Relaxed structures from a DFT study of interstitial H in amorphous In-Ga-Sn-Zn oxide (In:Ga:Sn:Zn = 2:1:1:2)

They can include metastable forms and reference structures, such as a clean host or a free molecule. Learned potentials proposed many of the starting structures, and made any amorphous part.

A periodic cell (Ga10HIn20O85Sn10Zn20, charge +1), relaxed in r2SCAN:
146
Lattice="12.1197 0 0 0 12.1197 0 0 0 12.1197" pbc="T T T"
In 7.624 11.15 0.128
Zn 2.092 0.027 0.234
In 1.518 3.09 0.281
O 6.934 7.077 0.279
Ga 8.705 7.617 0.329
O 7.017 1.023 0.629
O 4.633 5.347 0.574
Zn 5.521 8.332 0.603
O 8.97 9.497 0.689
Zn 4.999 1.47 0.825
Zn 0.462 6.632 0.787
O 4.602 11.654 0.794
O 11.645 2.928 0.853
O 2.044 10.255 0.98
Zn 8.492 3.075 1.349
O 2.324 7.07 1.306
O 6.931 4.381 1.544
Ga 0.241 9.926 1.501
O 11.761 8.168 1.649
O 9.565 1.353 1.801
O 9.327 6.728 1.797
Ga 4.997 4.291 2.042
O 10.962 11.069 2.005
O 2.167 3.857 2.171
Zn 2.713 8.787 2.182
Ga 11.192 3.987 2.258
O 4.768 8.862 2.313
O 7.446 10.933 2.28
O 4.785 2.54 2.395
Zn 5.317 10.776 2.396
Zn 7.788 0.777 2.487
O 1.307 0.917 2.535
O 11.981 5.629 2.5
Ga 9.264 10.307 2.486
Zn 7.872 5.719 2.678
O 9.412 4.146 2.753
Zn 2.182 5.813 2.856
In 11.122 0.786 3.157
Sn 10.82 7.247 3.15
O 4.321 5.469 3.289
O 1.299 9.838 3.399
O 6.824 7.13 3.543
Sn 1.569 2.665 3.64
O 11.671 2.842 3.712
O 9.685 8.974 3.651
O 4.354 11.714 3.822
Sn 4.904 7.537 3.917
Zn 4.935 1.416 3.97
O 2.831 7.6 3.956
In 2.144 11.68 4.046
O 7.002 1.378 4.103
O 9.338 11.768 4.148
Zn 8.271 8.011 4.583
O 9.702 6.449 4.685
O 1.765 4.411 4.772
O 12.08 7.537 4.752
In 9.661 4.3 4.87
O 7.503 4.661 4.925
O 12.054 12.084 4.867
O 2.268 1.5 5.134
In 3.816 4.602 5.179
Sn 1.535 8.79 5.175
Zn 6.706 2.995 5.328
O 4.768 2.787 5.352
O 4.989 8.92 5.432
In 10.571 10.729 5.547
Sn 8.158 0.573 5.614
O 9.33 2.357 5.604
Zn 4.8 10.857 5.606
O 4.921 6.292 5.673
O 2.622 10.476 5.821
Ga 6.731 5.961 5.969
O 6.906 11.107 6.181
O 7.47 7.558 6.257
Zn 0.795 0.831 6.35
In 10.771 7.518 6.446
O 9.488 9.189 6.4
O 0.016 9.634 6.358
O 11.016 4.528 6.479
O 2.09 7.546 6.656
Zn 4.029 7.833 6.688
O 6.949 1.697 6.817
In 1.009 4.36 6.778
O 9.67 0.106 6.977
O 4.436 0.125 7.081
Zn 3.952 2.103 7.11
O 3.199 4.237 7.165
In 7.635 9.401 7.303
In 10.359 2.627 7.424
O 0.381 2.396 7.457
O 6.46 5.119 7.632
H 9.856 5.473 7.734
O 9.577 6.393 7.938
O 0.81 11.828 8.03
In 6.227 0.091 8.235
Ga 0.076 9.937 8.194
In 2.935 11.223 8.205
Zn 7.159 3.034 8.255
O 11.795 7.947 8.334
O 1.042 5.578 8.442
O 3.898 7.038 8.447
O 5.164 3.046 8.542
Ga 1.603 7.427 8.48
O 8.967 3.775 8.558
Sn 4.492 5.04 8.582
O 2.746 1.369 8.842
O 1.797 9.443 8.795
O 7.762 10.855 8.842
O 7.081 8.181 8.9
In 7.694 6.252 8.955
O 4.76 10.237 9.036
Sn 9.359 12.065 9.027
O 10.667 10.474 9.098
O 7.843 1.331 9.264
O 10.742 1.462 9.3
Sn 0.737 1.324 9.364
Zn 10.764 6.909 9.595
In 5.209 8.229 9.667
O 5.695 6.018 10.044
Ga 0.729 4.85 10.088
O 5.39 0.641 10.203
In 4.034 2.439 10.246
O 3.323 4.565 10.157
O 0.95 3.057 10.303
Ga 9.516 4.051 10.322
O 11.002 5.106 10.251
O 1.605 7.303 10.396
O 2.757 11.214 10.621
O 8.189 5.277 10.761
O 9.602 7.804 10.837
Zn 7.233 1.891 10.986
In 1.932 9.289 11.035
In 10.276 9.764 11.04
Sn 4.701 11.069 10.975
O 9.38 11.769 11.163
O 0.423 0.657 11.335
O 5.856 3.21 11.327
O 4.006 8.283 11.387
O 6.216 9.845 11.503
O 9.111 2.774 11.581
In 3.095 6.241 11.576
Sn 6.405 5.138 11.742
O 0.025 9.769 11.703
O 1.204 5.159 11.87
In 10.628 1.295 11.978
O 3.129 1.794 12.059

A periodic cell (Ga10HIn20O85Sn10Zn20, charge +1), relaxed in HSE06:
146
Lattice="12.1197 0 0 0 12.1197 0 0 0 12.1197" pbc="T T T"
In 7.652 11.159 0.141
Zn 2.079 0.033 0.22
In 1.511 3.11 0.271
O 6.954 7.067 0.273
Ga 8.718 7.626 0.316
O 7.04 1.018 0.643
O 4.639 5.351 0.564
Zn 5.536 8.322 0.595
O 8.986 9.5 0.675
Zn 5.006 1.481 0.824
Zn 0.464 6.616 0.809
O 4.604 11.671 0.803
O 11.649 2.94 0.852
O 2.044 10.245 0.967
Zn 8.504 3.08 1.347
O 2.329 7.057 1.291
O 6.935 4.393 1.524
Ga 0.248 9.91 1.52
O 11.766 8.156 1.668
O 9.588 1.353 1.804
O 9.338 6.733 1.783
Ga 5.013 4.302 2.034
O 10.963 11.051 2.024
O 2.136 3.841 2.177
Zn 2.72 8.775 2.169
Ga 11.192 3.976 2.272
O 4.775 8.85 2.311
O 7.475 10.922 2.277
O 4.799 2.557 2.388
Zn 5.31 10.771 2.398
Zn 7.826 0.749 2.513
O 1.29 0.907 2.536
O 11.964 5.624 2.508
Ga 9.278 10.277 2.474
Zn 7.874 5.737 2.643
O 9.414 4.143 2.766
Zn 2.217 5.801 2.837
In 11.124 0.765 3.164
Sn 10.816 7.24 3.154
O 4.309 5.458 3.286
O 1.289 9.834 3.373
O 6.801 7.109 3.539
Sn 1.551 2.651 3.638
O 9.664 8.945 3.636
O 11.668 2.82 3.706
O 4.354 11.721 3.819
Sn 4.894 7.536 3.916
Zn 4.945 1.423 3.958
O 2.829 7.603 3.952
In 2.141 11.675 4.014
O 7.01 1.368 4.114
O 9.333 11.775 4.178
Zn 8.254 7.991 4.565
O 9.711 6.444 4.686
O 1.773 4.371 4.793
O 12.061 7.564 4.757
In 9.641 4.304 4.882
O 12.045 12.094 4.876
O 7.503 4.662 4.96
O 2.273 1.486 5.097
In 3.815 4.587 5.179
Sn 1.52 8.804 5.157
Zn 6.722 2.983 5.333
O 4.779 2.79 5.352
O 4.98 8.91 5.419
Sn 8.143 0.565 5.633
O 9.294 2.366 5.626
Zn 4.732 10.845 5.615
In 10.567 10.764 5.58
O 4.914 6.281 5.65
O 2.605 10.47 5.744
Ga 6.721 5.97 5.975
O 7.46 7.57 6.247
O 6.902 11.108 6.211
Zn 0.838 0.819 6.35
In 10.76 7.55 6.438
O 9.49 9.207 6.399
O 0.013 9.659 6.356
O 11.017 4.501 6.468
O 2.074 7.586 6.655
Zn 4.009 7.814 6.663
O 6.929 1.676 6.833
In 1.009 4.346 6.783
O 9.652 0.112 6.988
O 4.415 0.101 7.13
Zn 4.013 2.1 7.117
O 3.211 4.247 7.165
In 7.643 9.403 7.301
In 10.363 2.625 7.411
O 0.385 2.391 7.451
O 6.444 5.138 7.638
H 9.841 5.48 7.72
O 9.56 6.395 7.92
O 0.834 11.844 8.044
In 6.234 0.064 8.249
Ga 0.09 9.956 8.188
Zn 7.168 3.01 8.266
O 11.79 7.954 8.316
In 2.943 11.271 8.332
O 1.042 5.577 8.432
O 3.911 7.027 8.427
Ga 1.586 7.436 8.469
O 5.166 3.054 8.555
O 8.976 3.756 8.552
Sn 4.491 5.04 8.581
O 1.794 9.464 8.81
O 7.781 10.849 8.841
O 2.732 1.376 8.892
In 7.673 6.265 8.945
O 7.051 8.181 8.88
Sn 9.361 12.068 9.033
O 4.766 10.237 9.082
O 10.686 10.493 9.104
O 7.84 1.312 9.28
O 10.739 1.459 9.269
Sn 0.72 1.346 9.359
Zn 10.741 6.919 9.573
In 5.184 8.221 9.647
O 5.686 6.019 10.044
Ga 0.712 4.859 10.078
O 5.38 0.633 10.206
O 3.338 4.564 10.156
O 10.992 5.123 10.242
In 4.04 2.447 10.255
O 0.92 3.07 10.301
Ga 9.512 4.06 10.307
O 1.632 7.312 10.376
O 2.782 11.197 10.644
O 8.169 5.271 10.726
O 9.611 7.829 10.829
Zn 7.242 1.888 11.002
In 1.93 9.284 11.042
In 10.295 9.779 11.036
Sn 4.724 11.07 11.006
O 9.395 11.776 11.165
O 0.404 0.664 11.315
O 5.864 3.213 11.329
O 4.022 8.273 11.381
O 6.231 9.872 11.545
O 9.128 2.787 11.577
In 3.099 6.24 11.563
Sn 6.402 5.142 11.728
O 0.027 9.745 11.718
O 1.211 5.167 11.851
In 10.633 1.312 11.985
O 3.113 1.814 12.054

A periodic cell (Ga10HIn20O85Sn10Zn20, charge +1), relaxed in r2SCAN:
146
Lattice="12.1197 0 0 0 12.1197 0 0 0 12.1197" pbc="T T T"
Ga 8.826 7.281 0.139
In 1.391 3.052 0.232
O 6.938 7.115 0.307
Zn 1.951 0.046 0.418
O 8.945 9.288 0.401
Zn 0.159 6.804 0.481
O 4.579 5.411 0.562
Zn 5.577 8.367 0.572
O 6.953 0.964 0.684
O 11.463 3.16 0.677
O 4.503 11.654 0.923
Zn 4.949 1.453 0.96
O 2.109 7.2 1.108
Zn 8.301 3.013 1.474
O 6.843 4.439 1.607
O 11.606 8.205 1.68
O 9.466 1.374 1.779
O 9.268 6.648 1.806
Ga 0.169 9.923 1.763
O 1.981 10.591 1.831
O 10.771 11.042 1.871
Ga 4.918 4.34 2.033
Zn 2.769 8.793 1.98
O 2.057 3.886 2.067
O 7.558 10.819 2.129
Ga 11.064 4.048 2.207
Ga 9.239 10.004 2.159
O 0.905 1.026 2.259
O 4.77 8.834 2.259
O 11.949 5.655 2.412
Zn 5.426 10.739 2.379
O 4.799 2.603 2.473
Zn 7.746 0.607 2.607
Zn 1.988 5.854 2.604
O 9.314 4.116 2.807
Zn 7.849 5.701 2.814
In 10.924 0.811 3.144
Sn 10.74 7.162 3.149
O 4.127 5.522 3.235
Sn 1.432 2.651 3.497
O 9.585 8.921 3.572
O 11.541 2.923 3.674
O 2.658 7.746 3.739
O 0.338 9.87 3.719
O 6.738 7.049 3.757
In 1.734 11.647 3.791
Sn 4.778 7.541 3.87
O 5.017 11.722 3.917
Zn 4.544 1.418 4.016
O 7.473 1.507 4.228
O 9.425 11.792 4.313
O 2.59 1.349 4.43
O 9.55 6.36 4.628
O 12.056 0.204 4.826
O 1.739 4.234 4.775
O 11.961 7.372 4.814
Zn 8.257 8.073 4.754
In 9.625 4.185 4.916
O 7.465 4.611 4.966
In 3.78 4.569 5.137
Sn 1.356 8.668 5.106
H 3.524 9.951 5.072
In 10.73 10.336 5.054
O 2.608 10.331 5.214
Zn 6.676 2.902 5.308
O 4.809 9.057 5.309
O 4.761 2.775 5.422
O 4.793 6.352 5.591
Zn 5.492 10.958 5.585
Sn 8.432 0.637 5.827
Ga 6.655 6.042 5.822
O 9.513 2.476 6.11
O 9.637 8.97 6.236
O 0.178 9.856 6.335
O 7.256 7.675 6.354
O 11.061 4.815 6.478
In 10.686 7.048 6.502
O 7.238 11.046 6.45
Zn 11.845 0.697 6.635
O 2.183 7.586 6.57
Zn 4.125 7.905 6.7
In 1.056 4.285 6.754
O 6.948 1.611 6.881
O 4.518 0.003 7.095
O 9.94 0.013 7.131
O 3.21 4.298 7.142
Zn 4.183 2.006 7.174
O 0.243 2.448 7.529
O 6.312 5.18 7.485
In 8.099 9.219 7.599
In 10.383 3.28 7.901
O 9.436 6.813 8.138
Ga 0.067 9.893 8.149
O 0.723 11.867 8.135
O 11.9 7.921 8.202
Zn 7.092 2.889 8.333
In 2.955 11.348 8.324
In 6.331 12.025 8.346
O 1.089 5.57 8.366
O 3.974 7.124 8.448
Ga 1.645 7.407 8.359
Sn 4.51 5.081 8.53
O 5.138 3.051 8.587
O 1.868 9.524 8.719
In 7.672 6.105 8.844
O 2.788 1.313 8.899
O 8.59 3.995 8.852
O 7.948 10.763 9.06
Sn 9.5 12.06 9.139
O 7.227 8.13 9.156
O 4.758 10.314 9.173
O 7.886 1.24 9.343
O 10.758 10.353 9.256
Sn 0.744 1.366 9.398
O 10.733 1.587 9.492
Zn 10.793 6.863 9.481
O 10.981 4.743 9.749
In 5.301 8.278 9.7
Ga 0.754 4.839 9.995
O 5.81 5.945 10.002
O 3.357 4.65 10.127
O 1.204 3.095 10.226
O 5.398 0.681 10.252
In 4.021 2.52 10.319
O 1.615 7.302 10.261
Ga 9.428 4.176 10.564
In 2.015 9.223 10.872
O 2.701 11.19 10.877
Zn 7.175 1.878 11.038
O 8.39 5.607 11.088
Sn 4.669 11.167 11.104
In 10.588 9.678 11.226
O 9.551 11.744 11.246
O 5.9 3.298 11.323
O 10.489 7.499 11.267
O 0.448 0.845 11.422
O 4.003 8.273 11.376
In 3.02 6.237 11.541
O 6.172 9.917 11.551
O 8.943 2.827 11.669
O 1.046 5.221 11.774
Sn 6.406 5.211 11.795
O 0.364 9.882 11.942
In 10.568 1.387 11.999
O 3.143 1.843 12.118
In 7.712 11.159 12.099

A periodic cell (Ga10HIn20O85Sn10Zn20, charge +1), relaxed in r2SCAN:
146
Lattice="12.1197 0 0 0 12.1197 0 0 0 12.1197" pbc="T T T"
O 3.117 1.895 -0.001
Ga 8.804 7.319 0.146
In 1.368 3.102 0.238
O 6.917 7.151 0.295
Zn 1.944 0.102 0.426
O 8.927 9.327 0.4
Zn 0.134 6.857 0.48
O 4.56 5.454 0.555
Zn 5.557 8.398 0.582
O 6.946 0.998 0.665
O 11.434 3.219 0.671
Zn 4.95 1.529 0.912
O 4.485 11.726 0.942
O 2.087 7.258 1.099
Zn 8.284 3.063 1.478
O 6.827 4.49 1.608
O 11.585 8.259 1.683
O 9.444 1.426 1.784
O 9.248 6.701 1.816
Ga 0.144 9.98 1.76
O 1.954 10.649 1.832
O 10.745 11.097 1.874
Ga 4.897 4.399 2.033
Zn 2.744 8.85 1.979
O 2.033 3.936 2.076
O 7.545 10.862 2.125
Ga 11.044 4.104 2.205
Ga 9.223 10.047 2.157
O 0.86 1.087 2.268
O 4.745 8.902 2.254
O 4.8 2.656 2.439
O 11.932 5.71 2.41
Zn 5.412 10.797 2.381
Zn 7.716 0.647 2.594
Zn 1.968 5.91 2.589
O 9.297 4.17 2.807
Zn 7.827 5.753 2.831
In 10.887 0.868 3.161
O 4.106 5.59 3.224
Sn 10.726 7.217 3.154
Sn 1.404 2.7 3.504
O 9.574 8.977 3.577
O 11.51 2.985 3.686
O 6.729 7.148 3.728
O 2.647 7.808 3.738
O 0.314 9.928 3.72
In 1.696 11.701 3.786
Sn 4.77 7.613 3.865
O 5.1 11.803 3.929
Zn 4.524 1.47 3.958
O 7.515 1.59 4.2
O 9.402 11.845 4.337
O 2.591 1.391 4.396
O 9.549 6.418 4.64
O 12.037 0.271 4.835
O 1.714 4.268 4.787
O 11.96 7.422 4.812
Zn 8.239 8.134 4.754
In 9.634 4.24 4.914
O 7.466 4.72 4.925
In 3.749 4.656 5.128
Sn 1.345 8.727 5.105
H 3.513 10.016 5.073
In 10.711 10.39 5.06
Zn 6.696 3.003 5.202
O 2.594 10.395 5.202
O 4.777 2.877 5.325
O 4.793 9.124 5.31
O 4.795 6.424 5.579
Zn 5.512 10.989 5.589
Sn 8.393 0.704 5.839
Ga 6.646 6.109 5.838
O 9.452 2.551 6.137
O 9.633 9.015 6.237
O 0.166 9.909 6.334
O 7.231 7.751 6.354
O 11.05 4.862 6.488
In 10.686 7.094 6.501
O 7.238 11.116 6.494
Zn 11.831 0.741 6.649
O 2.176 7.652 6.573
Zn 4.119 7.962 6.703
O 6.849 1.703 6.83
In 1.056 4.317 6.772
Zn 4.523 1.982 7.039
O 4.522 0.016 7.109
O 9.912 0.083 7.137
O 3.197 4.446 7.119
O 0.226 2.491 7.544
O 6.311 5.225 7.482
In 8.138 9.215 7.646
In 10.373 3.327 7.91
O 9.405 6.903 8.136
Ga 0.06 9.943 8.15
O 0.684 11.907 8.141
O 11.889 7.969 8.199
Zn 7.088 2.933 8.314
In 2.934 11.402 8.341
O 1.054 5.619 8.37
Ga 1.634 7.45 8.354
In 6.32 11.989 8.392
Sn 4.495 5.129 8.524
O 3.972 7.18 8.45
O 5.112 3.089 8.564
O 1.856 9.576 8.729
O 8.575 4.035 8.863
In 7.665 6.131 8.864
O 2.729 1.284 9.024
O 7.958 10.766 9.1
Sn 9.489 12.097 9.141
O 7.213 8.153 9.186
O 4.75 10.362 9.189
O 10.737 10.384 9.249
O 7.852 1.261 9.298
Sn 0.712 1.393 9.43
O 10.706 1.631 9.506
Zn 10.778 6.91 9.477
In 5.286 8.321 9.713
O 10.956 4.799 9.75
Ga 0.733 4.887 10
O 5.795 5.964 9.999
O 3.332 4.686 10.114
O 1.158 3.141 10.236
O 5.387 0.715 10.263
In 3.979 2.55 10.291
O 1.599 7.339 10.254
Ga 9.419 4.211 10.578
In 1.994 9.252 10.884
O 2.684 11.203 10.922
Zn 7.155 1.911 11.013
O 8.375 5.638 11.096
Sn 4.645 11.212 11.131
In 10.565 9.715 11.221
O 9.536 11.787 11.246
O 5.87 3.323 11.321
O 10.47 7.535 11.269
O 0.417 0.881 11.447
O 3.988 8.3 11.38
In 3.002 6.275 11.536
O 6.143 9.957 11.567
O 8.914 2.856 11.664
Sn 6.387 5.24 11.794
O 1.028 5.272 11.779
O 0.336 9.918 11.94
In 10.545 1.423 12.02
In 7.697 11.191 12.093

A periodic cell (Ga10HIn20O85Sn10Zn20, charge +1), relaxed in HSE06:
146
Lattice="12.1197 0 0 0 12.1197 0 0 0 12.1197" pbc="T T T"
In 7.704 11.199 0.007
Ga 8.796 7.345 0.144
In 1.375 3.122 0.233
O 6.921 7.152 0.273
Zn 1.924 0.11 0.421
O 8.934 9.352 0.415
O 4.569 5.45 0.548
Zn 0.2 6.822 0.558
Zn 5.559 8.397 0.579
O 6.959 0.994 0.672
O 11.453 3.21 0.685
Zn 4.95 1.537 0.902
O 4.49 11.737 0.953
O 2.133 7.231 1.109
Zn 8.315 3.078 1.477
O 6.839 4.502 1.593
O 11.602 8.239 1.688
O 9.466 1.428 1.792
O 9.258 6.714 1.805
Ga 0.136 9.97 1.755
O 1.937 10.628 1.836
O 10.752 11.091 1.887
Ga 4.922 4.407 2.029
Zn 2.749 8.841 1.998
O 2.009 3.919 2.085
O 7.56 10.866 2.143
Ga 11.067 4.09 2.22
Ga 9.231 10.05 2.164
O 0.853 1.068 2.27
O 4.745 8.897 2.26
O 4.818 2.667 2.426
O 11.933 5.707 2.425
Zn 5.405 10.798 2.397
Zn 7.736 0.645 2.608
Zn 2.023 5.891 2.605
O 9.319 4.176 2.817
Zn 7.833 5.769 2.813
In 10.894 0.858 3.17
O 4.113 5.575 3.228
Sn 10.729 7.213 3.152
Sn 1.403 2.675 3.502
O 9.583 8.969 3.571
O 11.527 2.968 3.685
O 6.717 7.165 3.676
O 0.299 9.917 3.724
O 2.652 7.791 3.757
In 1.675 11.688 3.778
Zn 4.522 1.473 3.936
Sn 4.775 7.614 3.867
O 5.149 11.818 3.941
O 7.548 1.594 4.211
O 2.596 1.365 4.354
O 9.422 11.847 4.367
O 9.555 6.419 4.625
Zn 8.226 8.119 4.709
O 12.048 0.279 4.834
O 1.734 4.215 4.806
O 11.946 7.433 4.816
In 9.623 4.255 4.919
O 7.467 4.737 4.937
H 3.504 9.989 5.046
In 3.756 4.644 5.133
Sn 1.333 8.727 5.104
In 10.709 10.372 5.057
Zn 6.712 3.006 5.188
O 2.588 10.37 5.152
O 4.789 2.88 5.314
O 4.779 9.116 5.303
O 4.805 6.415 5.559
Zn 5.497 10.985 5.604
Sn 8.395 0.709 5.849
Ga 6.644 6.107 5.864
O 9.442 2.569 6.13
O 9.631 9.017 6.241
O 7.228 7.763 6.307
O 0.161 9.915 6.332
O 11.052 4.866 6.475
In 10.667 7.102 6.494
O 7.232 11.129 6.501
O 2.152 7.677 6.587
Zn 11.827 0.743 6.651
Zn 4.094 7.937 6.685
O 6.853 1.709 6.827
In 1.057 4.318 6.774
Zn 4.606 1.96 7.019
O 3.195 4.498 7.115
O 4.528 0.001 7.155
O 9.894 0.117 7.152
O 0.217 2.51 7.55
O 6.307 5.241 7.501
In 8.105 9.228 7.603
In 10.369 3.334 7.889
O 9.383 6.86 8.104
Ga 0.059 9.963 8.148
O 0.686 11.93 8.142
O 11.869 7.981 8.201
Zn 7.088 2.917 8.329
O 1.039 5.615 8.371
O 3.99 7.17 8.44
Ga 1.596 7.446 8.353
In 2.933 11.424 8.396
In 6.322 11.961 8.424
Sn 4.493 5.13 8.526
O 5.103 3.093 8.559
O 1.843 9.607 8.742
O 8.584 4.018 8.851
In 7.654 6.137 8.882
O 2.701 1.279 9.079
O 7.169 8.156 9.12
O 7.976 10.756 9.074
Sn 9.483 12.102 9.145
O 4.745 10.364 9.222
O 7.831 1.238 9.31
O 10.755 10.423 9.26
Sn 0.689 1.402 9.435
O 10.694 1.632 9.493
Zn 10.738 6.914 9.459
In 5.266 8.318 9.697
O 10.942 4.817 9.762
Ga 0.707 4.887 10
O 5.788 5.963 10.002
O 3.344 4.677 10.113
O 1.122 3.144 10.245
O 1.628 7.345 10.242
O 5.37 0.705 10.277
In 3.984 2.547 10.286
Ga 9.406 4.204 10.561
In 1.985 9.252 10.876
Zn 7.164 1.911 11.033
O 2.697 11.18 10.956
O 8.351 5.619 11.075
O 10.378 7.588 11.213
In 10.554 9.728 11.21
Sn 4.649 11.21 11.156
O 9.519 11.798 11.246
O 5.879 3.329 11.312
O 0.393 0.867 11.431
O 3.996 8.296 11.37
In 3.02 6.274 11.517
O 6.152 9.981 11.593
O 8.935 2.856 11.666
Sn 6.387 5.24 11.784
O 1.045 5.28 11.768
O 0.323 9.883 11.935
In 10.55 1.425 12.027
O 3.107 1.914 12.11

A periodic cell (Ga10HIn20O85Sn10Zn20, charge +1), relaxed in r2SCAN:
146
Lattice="12.1197 0 0 0 12.1197 0 0 0 12.1197" pbc="T T T"
In 7.672 11.132 0.096
O 6.914 7.137 0.242
Ga 8.827 7.251 0.172
In 1.499 3.094 0.292
Zn 2.354 0.094 0.399
O 9.005 9.236 0.412
O 4.615 5.357 0.468
Zn 0.212 6.774 0.457
Zn 5.592 8.414 0.622
O 7.018 1.004 0.702
O 4.431 11.806 0.734
Zn 5.087 1.604 0.799
O 11.603 2.955 0.762
O 2.135 6.912 1.187
Zn 8.317 2.975 1.449
O 2.241 10.3 1.427
O 6.878 4.451 1.593
O 11.83 8.286 1.715
O 9.571 1.376 1.839
Ga 0.397 10.022 1.821
O 9.268 6.798 1.894
Ga 4.966 4.365 1.993
Zn 2.719 8.493 1.989
O 10.964 11.069 1.959
O 2.116 3.823 2.142
Ga 9.418 9.999 2.129
O 7.786 10.811 2.147
Ga 11.122 4 2.156
O 11.919 5.655 2.331
O 4.731 8.854 2.277
Zn 4.166 10.787 2.333
O 4.777 2.614 2.405
Zn 7.934 0.545 2.635
O 1.22 0.948 2.743
O 9.37 4.128 2.708
Zn 1.927 5.743 2.781
Zn 7.882 5.714 2.789
In 11.13 0.803 3.109
Sn 10.846 7.25 3.129
O 4.276 5.585 3.194
O 9.783 9.028 3.626
Sn 1.514 2.74 3.695
O 11.598 2.975 3.715
O 0.794 10.147 3.77
Zn 4.964 1.415 3.925
O 6.817 7.093 3.854
Sn 4.827 7.596 3.909
O 2.732 7.804 3.862
O 4.083 11.812 3.935
O 7.035 1.262 4.181
O 9.343 11.893 4.281
O 1.824 4.596 4.622
O 9.638 6.463 4.609
In 1.857 11.922 4.578
O 12.078 7.531 4.732
In 9.775 4.321 4.785
O 7.549 4.598 4.801
Zn 8.344 8.068 4.779
O 11.852 0.258 5.045
In 3.892 4.565 5.05
In 10.692 10.484 5.145
Sn 1.492 8.808 5.209
O 2.274 1.804 5.279
O 4.863 2.788 5.326
Zn 6.801 2.948 5.376
O 4.937 8.942 5.421
O 4.824 6.336 5.594
Zn 4.753 10.849 5.592
Sn 8.09 0.335 5.736
Ga 6.676 5.984 5.686
O 2.593 10.461 5.959
O 9.599 2.801 6.18
O 11.324 5.068 6.199
O 9.476 9.054 6.231
Zn 11.059 1.444 6.334
O 6.896 10.926 6.296
In 10.805 7.268 6.449
O 12.11 9.652 6.372
O 7.453 7.395 6.536
In 1.159 4.463 6.657
O 2.113 7.529 6.665
Zn 4.059 7.846 6.733
O 7.008 1.612 6.841
Zn 3.827 2.058 6.956
O 4.451 0.092 7.056
O 9.692 0.08 7.055
O 3.228 4.268 7.056
O 6.332 4.997 7.327
O 0.032 2.711 7.516
In 7.83 9.322 7.484
In 10.324 4.068 7.8
O 9.679 6.25 7.979
In 2.843 11.233 8.097
O 0.711 11.775 8.123
Ga 0.005 9.951 8.185
In 6.199 0.001 8.264
Zn 7.078 2.903 8.322
O 11.791 7.922 8.301
O 1.055 5.56 8.43
O 5.107 2.993 8.5
Sn 4.56 5.013 8.475
In 7.677 6.159 8.525
O 4.081 7.049 8.472
Ga 1.536 7.444 8.466
O 2.703 1.389 8.663
O 1.767 9.444 8.777
O 8.496 4.058 8.946
O 7.791 10.859 8.907
Sn 0.673 1.433 9.008
O 4.758 10.214 9.053
Sn 9.412 12.07 9.115
O 7.357 8.126 9.163
O 10.592 10.318 9.178
O 7.871 1.298 9.331
Zn 10.782 6.768 9.52
O 10.847 1.315 9.681
In 5.386 8.208 9.728
O 11.002 4.665 9.825
O 5.949 5.843 9.89
Ga 0.819 4.65 9.978
O 3.309 4.596 10.038
O 5.352 0.676 10.173
In 3.967 2.451 10.174
O 1.083 2.865 10.311
O 1.58 7.33 10.387
Ga 9.403 4.143 10.6
O 2.722 11.23 10.711
In 2.012 9.281 10.945
Sn 4.68 11.108 10.935
Zn 7.217 1.859 11.027
In 10.527 9.612 11.142
O 9.452 11.68 11.241
O 5.896 3.236 11.337
O 8.48 5.537 11.324
O 10.526 7.434 11.292
O 4.029 8.242 11.373
In 3.038 6.196 11.505
O 6.166 9.92 11.525
O 9.005 2.761 11.687
O 1.085 5.117 11.732
Sn 6.459 5.183 11.743
H 0.317 11.636 11.716
O 0.462 0.494 11.854
O 0.271 10.005 11.853
In 10.577 1.299 11.962
O 3.185 1.92 12.048
